Simulation summary

Q: What does DD-r2SCAN give for C at the O position (C_{O}) in polar orthorhombic HfO2 (Pca21) (oxygen site having 4 hafnium neighbours, mean distance 2.18 Å, excess of spin-up over spin-down worth 1 μB at charge -1 and 0 μB at charge -2) (remark: such values missed their lab check)?
A: The vertical emission energy if radiative (electron capture at charge -1) is 2.17 eV, the vertical photoionization energy (electron release from charge -2) is 4.37 eV, the vertical emission energy if radiative (hole capture at charge -2) is 2.51 eV and the vertical photoionization energy (hole release from charge -1) is 4.70 eV.